cubic Cd4Se3S in P-43m, No. 215 was studied in r2SCAN+rVV10, where its ionisation energy of a hydrogen-like donor equals 16.4 meV, its orbit radius of a donor electron in the hydrogenic model equals 45.4 angstrom and its static relative permittivity εr screening a point charge equals 9.7.
Within r²SCAN, monoclinic TiNb2C3 in C2/m, No. 12 is found to have an E_f of -0.78 eV per atom.
Interstitial He in Fe5GeB2 in I4/mcm was studied in r²SCAN, where its binding energy of an extra helium atom to the host lattice equals -3.36 eV, its volume change on inserting one He atom equals 8.2 Å3 and its change in total magnetization of the cell upon insertion of one He atom equals 0.17 μB.
cubic Ca4S3 in Pm-3m, No. 221 was studied in vdW-DF3-opt2, where its magnetization M equals 0.00 μB per atom.
tetragonal La3Ni2B2N3 in I4/mmm, No. 139 was studied in r2SCAN, Reuss's bound at 300 K, where its bulk modulus (Reuss bound) at room temperature calculated with r²SCAN equals 144.7 GPa.
a (0 1 3)-oriented orthorhombic ZrPdGa2 surface in Pnma, No. 62 was studied in r²SCAN, where its surface energy equals 1.71 J/m2.
orthorhombic CdIn4Sb4Se in Imm2, No. 44 was studied in HSE06+D3, where its calculated energy gap equals 0.58 eV.
monoclinic Be35TcO36 in Cm, No. 8 was studied in r²SCAN, where its shear modulus G equals 136 GPa and its tensile modulus equals 338 GPa.
rhombohedral Ac3Pt8Au in R3m, No. 160 was studied in r²SCAN, where its shear modulus G equals 46 GPa and its tensile modulus equals 124 GPa.
monoclinic CsTeSe3 in P21/c, No. 14 was studied in G0W0 from r2SCAN (with r2SCAN's spin-orbit coupling added), where its minimum vertical band gap from one-shot GW with spin-orbit coupling equals 1.68 eV and its calculated energy of the minimum direct gap above Eg in G₀W₀ with SO coupling equals 0.18 eV.
Within r²SCAN, Rb24La7WSb16O48 in Cm (remark: the magnetic order is undecided) is found to have a magnetization M of 0.01 μB per atom.
Within r²SCAN, tetragonal LuTaGe in P4/nmm, No. 129 is found to have a volume per atom of 20.1 Å3/atom.